(101) surface of α-cristobalite SiO2 with 4.9 Q³ silanols per nm², reaction Zn-O-H* + GaMe3 → Zn-O-GaMe2* + CH4 (next cycle's ligand exchange; following O-H* + ZnMe2 → O-ZnMe* + CH4 and then O-ZnMe* + H2O → O-Zn(OH)* + CH4; the grafted Zn is bonded to one O and one OH of the surface), slab area 1.63 nm² per cell; transition-state theory on HSE06-D3(BJ)//r2SCAN+rVV10 (remark: r2SCAN+rVV10 missed its lab check on barriers; a higher saddle may lie on the way; a lower path may exist); log10 of the first-order rate constant in s⁻¹ for barrier crossing from the adsorbed state at 400 °C: 4.3